Q: What does PBEsol (partly with r2SCAN force constants) + T-matrix and Boltzmann transport give for P at the O position in wurtzite ZnO [P6₃mc] ([defect] = 1×10²⁰ cm⁻³, q = -1, ignoring scattering from mobile carriers) (remark: the same calculation in r2SCAN missed its lab check on dopants that give free carriers; the change in the bonds probably reaches beyond the atoms calculated)?
A: The average mass-only phonon-defect scattering rate at 1.5 THz is 0.047 ns⁻¹, the average mass-only phonon-defect scattering rate at 2 THz is 0.16 ns⁻¹, the average mass-only phonon-defect scattering rate at 3 THz is 1.1 ns⁻¹ and the average mass-only phonon-defect scattering rate at 4 THz is 0.77 ns⁻¹.

Q: What does r2SCAN + T-matrix and Boltzmann transport give for F at a substitutional site in cubic C [Fd3̄m] (neutral charge state, 1 unpaired electron, defect concentration 1 × 10²⁰ cm⁻³) (remark: this method missed its lab check; leaves out scattering by the defect's spin or reorientation)?
A: The average mass-only phonon-defect scattering rate at 4 THz is 0.015 ns⁻¹, the average mass-only phonon-defect scattering rate at 6 THz is 0.082 ns⁻¹, the average mass-only phonon-defect scattering rate at 8 THz is 0.30 ns⁻¹, the average mass-only phonon-defect scattering rate at 12 THz is 2.3 ns⁻¹, the average mass-only phonon-defect scattering rate at 16 THz is 16 ns⁻¹ and the average mass-only phonon-defect scattering rate at 24 THz is 26 ns⁻¹.